Simulation summary

1. ordered Hf<sub>0.5</sub>Zr<sub>0.5</sub>O<sub>2</sub> (Pc), Y-Y pair (Y<sub>Zr</sub>–Y<sub>Hf</sub>), polar orthorhombic phase, Hf and Zr in alternate (001) planes, charge -1, spin 1/2, about C1 symmetry, nucleus: Y with 8 O at 2.15 to 2.98 Å, part of the defect, 2.38 Å from the atom with the most spin: HSE06 (remark: this charge is never the stable one; the isotropic part lacks core polarization) isotropic ⁸⁹Y hyperfine coupling a 1.07 MHz, axial ⁸⁹Y hyperfine coupling b (A∥ = a + 2b) -0.59 MHz
2. wurtzite AlN, vacancy-Y pair (V<sub>Al</sub>–Y<sub>Al</sub>), charge -1, spin 1, about Cs symmetry, nucleus: Y with 5 N at 2.10 to 2.59 Å, part of the defect, 4.19 Å from the atom with the most spin: DD-PBE0 on HSE06 geometries (remark: the isotropic part lacks core polarization) isotropic ⁸⁹Y hyperfine coupling a 0.99 MHz, axial ⁸⁹Y hyperfine coupling b (A∥ = a + 2b) -0.49 MHz
3. monoclinic ZrO<sub>2</sub> (P2<sub>1</sub>/c), Y-Ta pair (Y<sub>Zr</sub>–Ta<sub>Zr</sub>), charge -1, spin 1/2, about C1 symmetry, nucleus: Y with 7 O at 2.18 to 2.37 Å, part of the defect, 3.34 Å from the atom with the most spin: r²SCAN on HSE06 geometries (remark: hardly checked against measurements for such a metal; the isotropic part lacks core polarization) isotropic ⁸⁹Y hyperfine coupling a -0.60 MHz, axial ⁸⁹Y hyperfine coupling b (A∥ = a + 2b) -0.15 MHz
4. monoclinic HfO<sub>2</sub>, Y-N pair (Y<sub>Hf</sub>–N<sub>O</sub>), charge -1, spin 1/2, on the O site with 4 Hf at a mean 2.20 Å, about C1 symmetry, nucleus: Y with 6 O at 2.14 to 2.32 Å and 1 N at 2.45 Å, part of the defect, 2.45 Å from the atom with the most spin: HSE06 (remark: this charge is never the stable one; the isotropic part lacks core polarization) isotropic ⁸⁹Y hyperfine coupling a -17.0 MHz, axial ⁸⁹Y hyperfine coupling b (A∥ = a + 2b) -6.01 MHz
5. hafnon (HfSiO<sub>4</sub>), Y-F pair (Y<sub>Hf</sub>–F<sub>O</sub>), charge -1, spin 1/2, about Cs symmetry, nucleus: Y with 7 O at 2.20 to 2.37 Å and 1 F at 2.34 Å, part of the defect, 4.19 Å from the atom with the most spin: PBEsol on HSE06 geometries (remark: this charge is never the stable one; the isotropic part lacks core polarization) isotropic ⁸⁹Y hyperfine coupling a -0.12 MHz, axial ⁸⁹Y hyperfine coupling b (A∥ = a + 2b) -0.02 MHz
6. zircon-type ZrSiO<sub>4</sub>, Y-Y pair (Y<sub>Zr</sub>–Y<sub>Zr</sub>), charge -1, spin 1/2, about Cs symmetry, nucleus: Y with 8 O at 2.17 to 2.39 Å, part of the defect, 2.34 Å from the atom with the most spin: PBEsol on HSE06 geometries (remark: the isotropic part lacks core polarization) isotropic ⁸⁹Y hyperfine coupling a 2.41 MHz, axial ⁸⁹Y hyperfine coupling b (A∥ = a + 2b) 0.05 MHz
7. A-La<sub>2</sub>O<sub>3</sub>, vacancy-Y pair (V<sub>O</sub>–Y<sub>La</sub>), charge +1, spin 1/2, on the O site with 6 La at a mean 2.73 Å, about Cs symmetry, nucleus: Y with 6 O at 2.19 to 2.61 Å, part of the defect, 3.97 Å from the atom with the most spin: PBEsol on HSE06 geometries (remark: the isotropic part lacks core polarization) isotropic ⁸⁹Y hyperfine coupling a -21.1 MHz, axial ⁸⁹Y hyperfine coupling b (A∥ = a + 2b) -2.61 MHz
8. bixbyite Y<sub>2</sub>O<sub>3</sub>, Ca-Al pair (Ca<sub>Y</sub>–Al<sub>Y</sub>), charge 0, spin 1/2, on the Y site with 6 O at a mean 2.28 Å and the Y site with 6 O at a mean 2.28 Å, about C1 symmetry, nucleus: Y with 6 O at 2.23 to 2.38 Å, 2.28 Å from the atom with the most spin: PBEsol on HSE06 geometries (remark: a lower, rearranged state exists; the isotropic part lacks core polarization) isotropic ⁸⁹Y hyperfine coupling a 5.45 MHz, axial ⁸⁹Y hyperfine coupling b (A∥ = a + 2b) -0.01 MHz